Calculated properties

Compound & Symmetry & System & Method & Remark & Result \\
\hline
GdRu$_{2}$B$_{2}$ & No. 70 & (001) surface, thickness t = 4.9 Å & HSE06 & - & net moment 1.41 μB/atom \\
WGeSi & No. 42 & Ga dopant on a Si site (site 2 of 3), on 1 of 12 sublattice sites & PBEsol & doubtful: it relaxed to a cell whose proportions differ from the given one's by over 8% & density of states within about 0.4 eV of the Fermi level 0.227 states/eV per atom \\
Ce$_{4}$B$_{3}$C$_{5}$ & No. 25 & - & SCAN & doubtful: it includes the strain energy of another functional's geometry & energy of formation -0.43 eV/atom \\
La$_{2}$CoAg & No. 11 & (010) surface, thickness t = 11.1 Å & PBEsol & - & surface energy 0.95 J/m2 \\
In$_{2}$NAs & No. 26 & (110) surface, thickness t = 13.5 Å & r2SCAN & - & surface energy 0.54 J/m2 \\
Ca3Ru4Ge4 & I-43m & Si substituting for Ge, 1 in 12 & r2SCAN & - & substitution energy -0.44 eV \\
Pd$_{3}$Cu & No. 194 & (0001) surface, thickness t = 6.7 Å & PBEsol & doubtful & density of states within about 0.2 eV of the Fermi level 1.417 states/eV per atom \\
TaCo$_{4}$Al$_{5}$ & No. 123 & (101) surface, thickness t = 8.3 Å & PBEsol & - & work function 4.15 eV \\
TaPd$_{9}$Ga$_{2}$ & No. 123 & neutral Pd on the Ga site, 48-site supercell & r2SCAN & - & density of states within about 0.4 eV of the Fermi level 0.537 states/eV per atom \\
V$_{12}$NiSi$_{3}$ & No. 47 & neutral Si on the vanadium site (site 1 of 5), 32-site supercell & LDA & - & density of states within about 0.4 eV of the Fermi level 1.063 states/eV per atom \\
RhCo$_{2}$Ni & No. 99 & - & SevenNet-l3i5 (machine-learned potential) & - & shear modulus (Hill average) 80.17 GPa; Young's modulus (Hill average) 214.5 GPa; elastic constant C11 376.2 GPa; elastic constant C12 102.8 GPa; elastic constant C13 197.1 GPa; elastic constant C33 243.1 GPa \\
Y$_{3}$Sc$_{3}$In$_{2}$N$_{8}$ & No. 6 & - & r2SCAN & - & lattice constant a 6.609 Å; lattice constant b 3.325 Å; lattice constant c 9.974 Å \\